Computed values

1. zircon-type HfSiO4, P_Si–F_O complex, charge +1, spin 1/2, about Cs symmetry, nucleus: O with 1 Si at 1.65 Å and 2 Hf at 2.16 to 2.24 Å, 2.57 Å from the atom with the most spin: HSE06 (remark: this charge is never the stable one) net p spin on the atom (in its PAW sphere) 0.046 electrons
2. InGaZnO4 (indium gallium zinc oxide) [P2/m], O_i–Ga_Zn complex, ordered cations, spin moment of 1 μB in the 0 charge state and 0 μB in the -1 charge state: HSE06 + one-dimensional multiphonon theory (remark: one charge is never the lowest (negative U); other routes probably dominate; such values missed their lab check badly, and real capture can be far faster) direct multiphonon capture cross-section at 300 K (hole capture at charge -1) 3.2e-16 cm², direct multiphonon capture cross-section at 150 K (hole capture at charge -1) 3.8e-16 cm², direct multiphonon capture cross-section at 450 K (hole capture at charge -1) 3.3e-16 cm², direct multiphonon capture coefficient at 300 K (hole capture at charge -1) 2.6e-09 cm³/s, activation energy of the capture cross-section near 300 K (hole capture at charge -1) 0.00 eV
3. β-Si3N4 [P63/m], Tc_Si, q = +2, S = 1/2, approximate Cs symmetry: DD-PBE0 on HSE06 geometries net spin on all the N atoms 0.26 electrons, net spin on all the Si atoms 0.06 electrons, net spin on all the Tc atoms 0.69 electrons
4. HfO2 [Pca21], Sc on Hf's site, charge 0, spin 1/2, about C1 symmetry, nucleus: Hf with 7 O at 2.03 to 2.24 Å, 2.24 Å from the atom with the most spin: DD-PBE0 on HSE06 geometries (remark: a lower, rearranged state exists; the electron may be partly the host's own) net spin on the atom (in its Voronoi cell) -0.009 electrons
5. clean Al(111) surface, band of the symmetric C-H stretch of CH3 bonded to N (one mode per cell) at the reacting site after the step SiMe3(NMe2) → SiMe3* + NMe2*, computational cell 1.1 nm² in area: r2SCAN+rVV10 (remark: not checked against measurements; the product may have lower forms) infrared intensity (per cell, field normal to the surface) 0.0 km/mol
6. strained Si pseudomorphic on Si0.75Ge0.25(001), Si atom (bonded to 4 Si at 2.36 to 2.37 Å; 2.5 Å from the defect's centre; 0.7 Å into the Si from the interface) at interstitial H (charge -1; 1.9 Å into the Si from the interface) in a stack: PBEsol ΔSCF on HSE06 geometries (remark: atoms' shifts narrowly missed their lab check; one small model of the interface; the frozen core made Si's shifts 12% too large in test molecules; includes this model's interface dipole) core-level Si 2p binding-energy shift (relative to the mean line inside the Si0.75Ge0.25 without the defect) -0.30 eV, initial-state part of the Si 2p shift (relative to the mean line inside the Si0.75Ge0.25 without the defect) -0.32 eV, final-state (screening) part of the Si 2p shift (relative to the mean line inside the Si0.75Ge0.25 without the defect) 0.02 eV
7. Ru(0001)/double-layer graphene coincidence interface containing Mn, one solute in every 0.82 nm², 13:16 surface cells coincident, 13.9° twist, graphene lattice strained by -1% and -1%: r2SCAN+rVV10 (remark: not checked against measurements; an idealized interface, with no sites tried inside the graphene) free-surface segregation energy from a substitutional site in bulk Ru (negative if bound) (solute on the Ru fracture surface) -0.71 eV
8. α-Al2O3 (0001) (hydroxylated, bridging OH: 15.3 nm⁻²), C atom (in a molecule with no bond to the surface; bonded to H, C and N; one of 2 alike) of intact adsorbed 1,3-dimethylimidazol-2-ylidene, θ = 0.73 nm⁻²: r2SCAN+rVV10 bond length C-H 1.08 Å, bond length C-C 1.36 Å, bond length C-N 1.38 Å, height above the adsorbate-free surface's top heavy atom 4.9 Å
9. bare 4H-SiC(11-20), intact adsorbed HfCl4, θ = 0.93 nm⁻²: r2SCAN on r2SCAN+rVV10 geometries shift of the vacuum level by the adsorbate (relative to the adsorbate-free surface) -0.12 eV
10. wurtzite GaN [P63mc], Be_i–Mn_Ga complex, charge +1, Cs symmetry, local vibrational mode: the highest of 7: HSE06 at r2SCAN's lattice harmonic wavenumber 870 cm-1
11. reaction MoH2Cp2* → MoH2(cyclo[CCHCHCHCH])(Cp)* + H* on Mo(321) precovered with 10.8 NH per nm², slab area 1.67 × 10⁻¹⁴ cm² per cell: optB88-vdW//rev-vdW-DF2 (remark: the same calculation in rev-vdW-DF2 missed its lab check on clean surfaces' barriers; it binds differently on the clean surface) energy of the transition state less that on the clean surface, both relative to the gas 4.45 eV
12. clean Ir(111) surface, Ir atom (bonded to 6 O) of intact adsorbed Ir(acac)3, θ = 0.63 nm⁻²: r2SCAN on r2SCAN+rVV10 geometries Bader charge of Ir (ground state) 1.51 e, Bader charge of Ir (with the core hole, counting its charge) 1.41 e, adsorbate's gain of Bader electrons with the core hole (which overstates the charge transfer) 0.87